Computed values

the gas-phase ion-pair formation e⁻ + GeMe3Br → GeMe3⁺ + Br⁻ + e⁻ was studied in PBE0-D3(BJ)//ωB97X-D3(BJ) (remark: not checked against measurements), where its thermochemical threshold energy at 0 K equals 6.87 eV.
Cr on Hf's site in monoclinic HfO2 [P21/c] (charge +2, spin 1, about C1 symmetry, nucleus: O with 3 Hf at 2.05 to 2.14 Å, 5.23 Å from the atom with the most spin) was studied in PBEsol on HSE06 geometries (remark: a lower, rearranged state exists; not a gapped ground state in this method), where its isotropic ¹⁷O hyperfine coupling a equals -4.83 MHz, its axial ¹⁷O hyperfine coupling b (A∥ = a + 2b) equals -10.3 MHz, its quadrupole coupling eQVzz/h of ¹⁷O equals -1.51 MHz and its net spin on the atom (in its Voronoi cell) equals 0.133 electrons.
gaseous WF(OH) (name: fluoro(hydroxo)tungsten) was studied in B2GP-PLYP-D3(BJ)//ωB97X-D3(BJ) (remark: not checked against measurements), where its anion vertical detachment energy equals 1.17 eV.
Within rev-vdW-DF2//r2SCAN+rVV10, amorphous InGaZnO4 bearing 6.9 OH per nm², with adsorbed WCl5 (molecular adsorbate, areal density 0.86 nm⁻²) (remark: not checked against measurements; one small patch, and a learned potential made the glass; the surface is metastable, as it has a lower form; a bond of the surface opens) is found to have an adsorption energy (negative if bound) of -2.83 eV.
Within harmonic transition-state theory on optB88-vdW//rev-vdW-DF2, the CH3C(O)CC(CH)O* + O* → CH2C(O)CC(CH)O* + OH* step on the (110) surface of Mo (remark: the same calculation in rev-vdW-DF2 missed its lab check on barriers) is found to have a log10 of the forward rate constant in s⁻¹ (200 °C, per site at unit coverages) of -3.4, a log10 of the forward rate constant in s⁻¹ (300 °C, per site at unit coverages) of -0.6, a log10 of the forward rate constant in s⁻¹ (400 °C, per site at unit coverages) of 1.3 and a log10 of the backward rate constant in s⁻¹ (300 °C, per site at unit coverages) of 9.4.
Within DFT-r2SCAN, one impact of a neutral 25 eV Ar atom on Br-terminated Si(100)-(2×1) (one Br per dimer atom) (incident along the normal, on a line that passes 0.93 Å from Br 2.1 Å above the top and 0.70 Å from Si at the top, slab at 0 K, at the moment of the greatest force on the projectile) (remark: not checked against measurements; one trajectory, not a mean) is found to have a potential energy (relative to the slab at rest and the projectile far away) of 13.16 eV.
Within DFT (LDA), (Y, Nb) co-doped CaTiO3 perovskite (1 Y and 1 Nb on Ti sites per 8 f.u.) (most stable configuration found, fully relaxed, P1 symmetry, pseudocubic a ≤ b ≤ c, clamped single-domain values at 0 K) (remark: the same calculation in r2SCAN+rVV10 missed its lab check; the cell is polar, so this may be a frozen ferroelectric's response; r2SCAN+rVV10 overestimates undoped CaTiO3's permittivity) is found to have a mean static permittivity of 142, a static permittivity along a of 123, a static permittivity along b of 243 and a static permittivity along c of 60.5.
Within HSE06 on r2SCAN+rVV10 geometries, substitutional La on the Hf site with a paired O vacancy at the 180° domain boundary on the (110) plane in polar Pca2₁ Hf0.5Zr0.5O2 (with the tetragonal pattern reversed and the polar layers in register, cations ordered in planes that alternate along c, charge +1, defect at (0, 0, 0) and (0.25, -0.25, 0.25) of the non-polar parent's cell, 3-fold O site, one defect per 74 Å² of wall, wall moving with oxygen crossing the cation plane) (remark: not checked against measurements; the defect changes its form as the wall passes; a layer can be half reversed, so the wall's places are only nominal; depends on the cell's width; a well on the path isn't counted; uncorrected for its images' field, which can attract the wall) is found to have a highest overall climb for the wall to pass the defect (easier direction) of 1.524 eV and a highest overall climb for the wall to pass the defect (harder direction) of 1.525 eV.
the reaction Ir(cod)(Cp)* → Ir(cyclo[CCH2CH2CHCHCH2CH2CH])(Cp)* + H* on Ir(211) (cod: 1,5-cyclooctadiene) was studied in harmonic transition-state theory on r2SCAN+rVV10//rev-vdW-DF2 (remark: the same calculation in rev-vdW-DF2 missed its lab check on barriers), where its log10 of the forward rate constant in s⁻¹ (200 °C) equals 10.3, its log10 of the forward rate constant in s⁻¹ (300 °C) equals 10.7, its log10 of the forward rate constant in s⁻¹ (400 °C) equals 11.0, its log10 of the backward rate constant in s⁻¹ (300 °C, per site at unit coverages) equals -21.0 and its log10 of the reaction probability per collision from the gas (300 °C) equals 0.0.
an isolated pair of neutral V and Mn atoms (lowest electronic state found, head-on collision, by centre-of-mass energy) was studied in scalar-relativistic MP2 (remark: not checked against measurements), where its distance of closest approach (at 100 eV) equals 0.864 Å, its distance of closest approach (at 300 eV) equals 0.685 Å, its distance of closest approach (at 1000 eV) equals 0.507 Å and its distance of closest approach (at 3000 eV) equals 0.3415 Å.
monoclinic (P21/c) ZrO2 with Lu on 6.25% of the cation sites and Ta on 6.25% of the cation sites (stress-free, one quasi-random Zr28Lu2Ta2O64 cell) was studied in HSE06 on r2SCAN+rVV10 geometries (remark: not checked against measurements), where its energy relative to the polar Pca21 phase equals -58.1 meV per formula unit.
the reaction Al(N(CH3)2)3I* → Al(N(CH3)2)2I* + N(CH3)2* on Al-terminated θ-CuAl2(001) was studied in rev-vdW-DF2 (remark: this method missed its lab check; DFT didn't follow the whole path), where its activation barrier from the adsorbed reactant equals 0.65 eV.
Within RPBE + transition-state theory with r2SCAN vibrations, Al3Li [Pm-3m] (Li-rich by 0.2 at.%) (remark: the same calculation in r2SCAN missed its lab check on diffusion in compounds; a lower path may exist) is found to have a Arrhenius activation energy at 300 °C of the net-transport (not tracer) diffusivity of whole formula units of 1.63 eV, a log10 of the net-transport (not tracer) diffusivity of whole formula units in cm²/s at 100 °C of -22.3, a log10 of the net-transport (not tracer) diffusivity of whole formula units in cm²/s at 300 °C of -14.9 and a log10 of the net-transport (not tracer) diffusivity of whole formula units in cm²/s at 400 °C of -12.7.
Within PBE0-D3(BJ), the gas-phase reaction ZrCl2(NH2)2 → ZrCl(NH2)2 + Cl (remark: not checked against measurements) is found to have a bond dissociation enthalpy at 298 K of 490.0 kJ/mol and a reaction entropy at 298 K and 1 bar of 130 J/(mol K).
Within r2SCAN with semicore states, an O atom (bonded to 2 In and 1 Ga at 1.90 to 2.11 Å) in amorphous In-Ga-Zn-O (In:Ga:Zn = 4:2:3) (pristine structure from quench run 1) (remark: such values missed their lab check; a learned potential made the glass) is found to have a quadrupole coupling C_Q of ¹⁷O of 5.11 MHz.
adsorbed HBr on clean In0.5Ga0.5As(110) (coverage 0.69 per nm², reacted: split into Br (on In) and H (on As), 1 Br-H bond opened) was studied in ωB97M-V//r2SCAN+rVV10 (remark: the same calculation in r2SCAN+rVV10 missed its lab check; the alloy is an ordered stand-in; other products may be lower), where its reactive adsorption energy from the gas (negative if exothermic) equals -1.39 eV.
rutile TiO2 with 2 Al_Ti and 1 V_O per 8-f.u. cell (lowest-energy config. found, stress = 0, SG Cm, ideal rutile axes, a ≤ b) was studied in r2SCAN+rVV10 (remark: this method missed its lab check; a lower form of the rutile cell exists; undoped rutile TiO2 comes out much too soft), where its soft-mode frequency along a equals 275 cm-1, its soft-mode frequency along b equals 275 cm-1, its soft-mode frequency along c equals 131 cm-1, its soft-mode share of the ionic permittivity along a equals 0.15, its soft-mode share of the ionic permittivity along b equals 0.15 and its soft-mode share of the ionic permittivity along c equals 0.22.
the anation of [Fe(H2O)6]³⁺ by C3H3N2⁻ in aqueous medium to yield [Fe(C3H4N2)(OH)(H2O)4]²⁺ and H2O (ligand, in any protonation state: pyrazole) was studied in ωB97M-V/C-PCM//B3LYP-D4 with no outer waters (remark: the same calculation in ωB97M-V/SMD missed its lab check), where its log10 of the binding constant at 25 °C equals 38.2.
the reaction Al(MeCp)I* → Al(MeCp)* + I* on Al/Sc-terminated Al3Sc(111) was studied in optB88-vdW//rev-vdW-DF2 (remark: the same calculation in rev-vdW-DF2 missed its lab check; an adsorbate has partly split), where its activation barrier from the adsorbed reactant equals 0.04 eV.
Within one-shot HSE06 on r2SCAN+rVV10 orbitals and geometries, a free-standing (111) film of 5 cation layers cut from polar orthorhombic (Pca21) Hf0.5Zr0.5O2 (polar axis c, Hf and Zr in alternate planes, with 1 × (O²⁻ added on the positive face and O²⁻ taken off on the negative face) per 45 Å² cell) (remark: not checked against measurements) is found to have an energy of the crystal that it was cut from relative to the bulk monoclinic (P21/c) phase of 66.1 meV per cation.
An O atom (of a hydroxyl; neighbours Zn at 2.14 Å (which has 5 O), In at 2.18 Å (6 O), In at 2.37 Å (6 O); H at 0.967 Å; 0.97 Å from the defect) at interstitial H (charge +1; as a hydroxyl; nearest metals Zn at 2.5 Å, Zn at 2.6 Å, In at 2.7 Å, In at 2.8 Å and Ga at 2.9 Å) in amorphous In-Ga-Zn-O (In:Ga:Zn = 1:1:2) (broadening width 1 eV, energies corrected to reproduce the experimental peak in ZnO) was studied in r2SCAN with a full core hole (remark: such values missed their lab check; a learned potential made the glass; includes a lasting rearrangement of the glass), where its onset of the O K-edge absorption (where the cross-section reaches 0.25 Mb) equals 533.13 eV, its centroid of the O K-edge absorption (over 528 to 548 eV) equals 539.16 eV, its peak energy of the O K-edge absorption (1st of 3 peaks) equals 534.9 eV, its peak energy of the O K-edge absorption (2nd of 3 peaks) equals 538.7 eV and its peak energy of the O K-edge absorption (3rd of 3 peaks) equals 546.5 eV.
Within ωB97M-V//r2SCAN+rVV10, the reaction Mg(OiPr)2* → Mg vacancy + Mg(OiPr)2(g) at a top Mg atom (originally bonded to 5 Cl) on MgCl2(10-14) (1.56 nm² cell) (remark: not checked against measurements) is found to have a desorption energy of the etch product of 4.55 eV.
the gas-phase dissociation AsMe3 → AsMe2 + CH3 was studied in r2SCAN-D4//ωB97X-D3(BJ) (remark: not checked against measurements), where its bond dissociation energy at 0 K equals 2.51 eV.
Interstitial Al in zinc-blende BP [F-43m] (charge +3, no free-carrier scattering, 1e20 defects/cm³) was studied in HSE06 (partly with r2SCAN force constants) + T-matrix and Boltzmann transport (remark: the same calculation in r2SCAN missed its lab check on dopants that give free carriers; from a small supercell, whose images affect the defect strongly), where its reduction of the lattice thermal conductivity at 300 K equals 51 % and its added thermal resistivity at 300 K equals 2.0 m K/kW.